DFT results

pristine am-InGaZnO4 surface, surface Zn atom (bonded to 3 O, and to N of the adsorbate; 1.5 Å below the adsorbate-free surface's top heavy atom) beside intact adsorbed HfCp(NMe2)3, coverage 0.86 per nm² by PBEsol ΔSCF on r2SCAN+rVV10 geometries (remark: its lab check passed, but had no case like this; one small patch, and a learned potential made the glass) => Zn 2p3/2 core-level shift with respect to the substrate line 0.00 eV
hydroxylated (0001) slab of wurtzite ZnO (bridging OH: 5.6 nm⁻²), surface Zn atom (bonded to 3 O; 1.6 Å below the adsorbate-free surface's top heavy atom; one of 2 alike) beside intact adsorbed aniline, coverage 0.92 per nm² by PBEsol ΔSCF on r2SCAN+rVV10 geometries (remark: the slab has an unscreened polarization field; the slab's own field lowers the top's lines by roughly 0.2 eV against the substrate's; a bond of the surface opens) => Zn 2p3/2 core-level shift with respect to the substrate line 0.64 eV